DFT results

## HfO8TiW2 (Cmm2)
DFT-r2SCAN results
lattice constant a: 6.822 Å
lattice constant b: 6.852 Å
lattice constant c: 5.860 Å